First-principles data

DFT-r2SCAN predicts that SrNiO3 [P63mc] has a crystal density of 5.39 g/cm^3, a ΔE vs. competing phases of 16 meV per atom and an E_coh per atom of 4.93 eV/atom.
r2SCAN+rVV10 gives BaSe3 [Aea2] a crystal density of 4.92 g/cm^3, a ΔE vs. competing phases of 63 meV per atom and an E_coh per atom of 3.79 eV/atom. Measurements on BaSe3 (BaS3 type, P-421m) find a density of 5.52 g/cm³ (X-ray powder diffraction).
DFT-r2SCAN predicts that LuBiO3 [R3c] has a crystal density of 9.41 g/cm^3, a ΔE vs. competing phases of 42 meV per atom and an E_coh per atom of 5.56 eV/atom.
DFT-r2SCAN predicts that LaRh3B2 [P6/mmm] has a crystal density of 9.52 g/cm^3, a ΔE vs. competing phases of 20 meV per atom, an E_coh per atom of 6.16 eV/atom and an electronic density of states at the Fermi level N(E_F) of 0.49 per eV per atom.
r2SCAN+U gives K2ZrV2O8 [P-3m1] (no spin) a crystal density of 2.72 g/cm^3.
DFT-r2SCAN gives YMg4Cu [Cmmm] a crystal density of 3.15 g/cm^3, a ΔE vs. competing phases of -3 meV per atom, an E_coh per atom of 2.61 eV/atom and an electronic density of states at the Fermi level N(E_F) of 0.49 per eV per atom.
DFT-r2SCAN gives AlSiCN [Pmn21] a crystal density of 3.24 g/cm^3, a ΔE vs. competing phases of 53 meV per atom and an E_coh per atom of 6.08 eV/atom.
r2SCAN+rVV10 predicts that Tl5Nb2S4Br9 [Immm] has a crystal density of 5.96 g/cm^3, a ΔE vs. competing phases of 4 meV per atom and an E_coh per atom of 3.53 eV/atom.
DFT-r2SCAN predicts that MgSc2O4 [Pnma] has a crystal density of 3.86 g/cm^3, a ΔE vs. competing phases of 166 meV per atom and an E_coh per atom of 6.46 eV/atom.
DFT-r2SCAN gives Sr3Bi2Nb3O14 [P-1] a crystal density of 5.70 g/cm^3, a ΔE vs. competing phases of 98 meV per atom and an E_coh per atom of 5.74 eV/atom.
DFT-r2SCAN gives In2AlP3 [Cc] a crystal density of 4.06 g/cm^3, a ΔE vs. competing phases of 3 meV per atom and an E_coh per atom of 3.59 eV/atom.
DFT-r2SCAN predicts that PdAl4Si [R-3m] has a crystal density of 3.84 g/cm^3, a ΔE vs. competing phases of 28 meV per atom, an E_coh per atom of 4.16 eV/atom and an electronic density of states at the Fermi level N(E_F) of 0.30 per eV per atom.